Calculated properties

Calculations on initially bare tetragonal SrTiO3(001), TiO2-ended, after replacing 2.5 O per nm² by S (surface area of 1.21 nm² per cell) with r2SCAN+rVV10 (remark: a rebuilt layer, which a real surface needn't reach) yield a back bonds broken per computational cell of 18.
Calculations on initially clean, unterminated 4H-SiC(11-20) after adsorbing 3.7 nm⁻² of S (surface area of 1.07 nm² per cell) with r2SCAN+rVV10 yield a back bonds broken per computational cell of 0.
With r2SCAN+rVV10, we obtain for initially bare MgO(100), after replacing 5.7 O per nm² by 2 Cl each (1.41 nm² cell) (remark: a rebuilt layer, which a real surface needn't reach) a back bonds broken per computational cell of 6.
Calculations on a structurally rearranged, initially clean (001) face of monoclinic ZrO2 that has adsorbed 5.6 HCl molecules per square nanometer (surface area of 1.07 nm² per cell) with r2SCAN+rVV10 (remark: a rebuilt layer, which a real surface needn't reach) yield a back bonds broken per computational cell of 2.
With r2SCAN+rVV10, we obtain for initially bare m-WO3(001) after substitution of 2.8 O/nm² by 2 F per O removed (surface area of 1.08 nm² per cell) a back bonds broken per computational cell of 0.